First-principles data

Hf2TaV3N6 in R32 | SevenNet-l3i5 (machine-learned potential) | elastic constant C44 97.74 GPa | ν (Hill average) 0.316 | polycrystalline longitudinal sound velocity 6.326 km s⁻¹ | polycrystalline transverse sound velocity 3.281 km s⁻¹ | Debye temperature derived from elastic moduli 504.8 K
Mg2RhAl3 in R-3m | PET-MAD-S 1.6 (machine-learned potential) | elastic constant C44 66.27 GPa | ν (Hill average) 0.209 | polycrystalline longitudinal sound velocity 6.659 km s⁻¹ | polycrystalline transverse sound velocity 4.040 km s⁻¹ | Debye temperature derived from elastic moduli 520.1 K